ordered Hf₀.₅Zr₁.₅Au (P4mm) by SevenNet-l3i5 (machine-learned potential) (remark: without LO-TO splitting) => top zone-centre optical mode 176 cm-1
Ag₂Au₂La (I4/mmm) by PBEsol (remark: without LO-TO splitting) => top zone-centre optical mode 154 cm-1
AgAu₈Pd₂ (C2/m) by EAM (force field) (remark: without LO-TO splitting) => top zone-centre optical mode 147 cm-1
GaRh₂Sc₄ (R-3m) by PET-MAD-S 1.6 (machine-learned potential) (remark: without LO-TO splitting) => top zone-centre optical mode 256 cm-1